Simulation summary

r2SCAN predicts that the Zn_In defect in In3Rh2Sc3 in P-62m, no. 189 (1 in 9) has a density of states within about 0.4 eV of the Fermi level of 0.585 states/eV per atom. PET-OMat-S+D3(BJ) (machine-learned potential) gives BrCl5Rb2Sn in I4mm, no. 107 a bulk modulus of 15 GPa. PBEsol predicts that GaNiO6Sn2 in R3, no. 146 has a net moment of 0.15 μB/atom. r2SCAN gives a (10-11) slab of Nb6Ni7 (about 8 Å thick) a density of states within about 0.2 eV of the Fermi level of 1.091 states/eV per atom.